Computed values

1. GeHfO<sub>3</sub> (P4mm, #99): DFT-r2SCAN (remark: doubtful: two programs disagree under PBEsol) volume per atom 14 Å3/atom
2. C<sub>10</sub>H<sub>12</sub>N<sub>2</sub>S<sub>4</sub> (P-1, #2): rVV10 volume per atom 11 Å3/atom
3. MnCrB<sub>8</sub> (P2/m, #10): HSEsol volume per atom 7 Å3/atom
4. Ti4Ir2Co4NiPtAl4 (I-42m), -2% uniaxial strain along [001]: DFT-r2SCAN volume per atom 13 Å3/atom